First-principles data

When a hydroxyl's O at an O vacancy holding two H (charge +2) in amorphous InGaZnO_x (In/Ga/Zn molar ratio 10/1/1) is calculated with LAK ΔSCF on r2SCAN geometries (remark: a learned potential made the glass; without the cell's charged background, about 0.2 eV higher per unit of positive charge), the O 1s core-level shift (CLS) averaged over 4 sites and referenced to the mean O binding energy in the defect-free film is 1.59 eV, the minimum ΔE_B(O 1s) over 4 sites, referenced to the mean for O in the defect-free film is 1.26 eV and the E_b(O 1s, highest of 4 sites) − E_b(O 1s, defect-free film mean) is 1.86 eV.
When the band of the Si-Cl stretch of Cl bonded to Si (mixed with the motion of the slab's own bonds; one mode per cell) at the reacting site after the step BCl3(g) → BCl2* + Cl* (at the two atoms of one dimer (bare Si and bare Si)) on Si(001)-2×1 with adsorbed H on all spectator sites (simulation cell of 2.4 nm²) is calculated with r2SCAN+rVV10 (remark: not checked against measurements; this method's intensities are noisy on Si and Ge, and weak ones by twofold or more; the product may have lower forms), the integrated IR absorption intensity per cell, polarised along the surface normal is 18 km/mol.
We ran HSE06 on hafnium atom replacing sulfur in a free-standing 1T-HfS2 monolayer (remark: the spin is unsure; such sites, shapes and spins missed their lab check) and found that its net magnetic moment from spin at q = 0 is 0.0 Bohr magnetons.
We ran HSE06 + transition-state theory with r2SCAN prefactors on oxygen vacancy in amorphous In–Ga–Zn–O (In:Ga:Zn = 1:1:2) (sample #6, 162 atoms) (remark: a learned potential made the glass; not checked against measurements) and found that its common logarithm of the defect's diffusion coefficient in cm² s⁻¹, charge state +2, 100 °C is -15.9, its common logarithm of the defect's diffusion coefficient in cm² s⁻¹, charge state +2, 200 °C is -12.8, its common logarithm of the defect's diffusion coefficient in cm² s⁻¹, charge state +2, 300 °C is -10.9 and its common logarithm of the defect's diffusion coefficient in cm² s⁻¹, charge state +2, 400 °C is -9.5.
We ran r2SCAN+rVV10//rev-vdW-DF2 on HCHO adsorbed on Ru/Si-terminated CsCl-type RuSi(110) (remark: the same calculation in rev-vdW-DF2 missed its lab check) and found that its adsorption energy E_ads (negative = bound) is -1.04 eV and its ΔE_f (vs. CH4(g), H2O(g), H2(g)) is 1.57 eV.
We ran harmonic transition-state theory on r2SCAN+rVV10//rev-vdW-DF2 on the reaction cyclo[C(C(C)(CH3))CCHC(CH3)(O)CHCH]* + O* → cyclo[C(C(C)(CH2))CCHC(CH3)(O)CHCH]* + OH* on Ru(10-11) (remark: the same calculation in rev-vdW-DF2 missed its lab check on barriers) and found that its log10 k_fwd (s⁻¹ per site, unit coverages) at 200 °C is -2.1, its log10 k_fwd (s⁻¹ per site, unit coverages) at 300 °C is 0.5, its log10 k_fwd (s⁻¹ per site, unit coverages) at 400 °C is 2.3 and its log10 of the site-normalized backward rate constant in s⁻¹ at unit coverages, 300 °C is 2.8.
We ran r2SCAN+rVV10 with HSE06 band edges on a Ti atom occupying an Al lattice site in ordered In0.75Al0.25As [P-43m] (ordered structure, atoms exchanged with the bulk elements) (remark: not checked against measurements) and found that its formation energy with the Fermi level at midgap is 0.30 eV and its defect charge state q (E_F at midgap) is 1 e.
We ran r2SCAN+rVV10 on a vacuum-separated HfO2 (110) slab containing 2 cation planes and constructed from the tetragonal structure (space group P42/nmc) (indices for (a, b, c) = (3.6, 3.6, 5.2) Å, 2 H2O(ads) per 26 Å² on each side) (remark: not checked against measurements) and found that its avg. bond length (cation layer no. 1 from the surface, top/bottom avg.) is 2.159 angstrom.
We ran r2SCAN on H at the Mo(110)/α-Al2O3(0001) coincidence interface with Al-terminated α-Al2O3 (energetically preferred interstitial site, solute coverage of one atom per 0.77 nm², surface unit cells matched 11:4, relative rotation 7.1°, 2.4% and -3.9% strain on Al2O3) (remark: not checked against measurements; an idealized interface, with no sites tried inside the Al2O3; the cell's two interfaces act on each other across the thin layer) and found that its solute binding energy relative to an interstitial site in bulk Mo, negative if bound is -1.23 eV.
We ran optB88-vdW//rev-vdW-DF2 on the reaction MoNF3* → MoNF2* + F* on Mo/N-terminated β-Mo2N(001) (remark: the same calculation in rev-vdW-DF2 missed its lab check) and found that its barrier height from the adsorbed reactant to the transition state is 0.78 eV.
We ran RPBE on vacancy-trapped oxygen in Co [Fm-3m] (ferromagnetic state, O–Co coordination number 5) (remark: not checked against measurements) and found that its binding energy of interstitial oxygen to the vacancy excluding ZPE (positive for attraction) is 0.99 eV and its E_b of interstitial O to the vacancy (with ZPE, E_b > 0 for attraction) is 0.99 eV.
We ran LAK on r2SCAN geometries on an O atom (bonded to 1 In, 2 Ga and 1 Zn at 1.90 to 2.39 Å) in amorphous phase of InGaZnO4 (3 K/ps quench) (quenched sample no. 8, free of defects) (remark: such values missed their lab check; a learned potential made the glass) and found that its ¹⁷O NMR quadrupolar coupling parameter C_Q is -1.95 MHz.